Na₂BaPbO₄ (space group #121) | r2SCAN | electron eff. mass (ab plane): 0.58 m_e | electron effective mass along [001]: 0.46 m_e
HfGe2 (space group P6222) | r2SCAN | first-neighbor distance r(Ge–Ge): 2.75 Å | Hf–Ge nearest-neighbor distance: 2.77 Å
Sr₂Cu₃AgP₄ (space group #115) | r2SCAN | formation energy per atom: -0.58 eV/atom
Cs3Bi2UTe6 (space group C2/m) | r²SCAN+rVV10 | absolute value of the spin moment μS at the U site (SOC included): 2.64 μB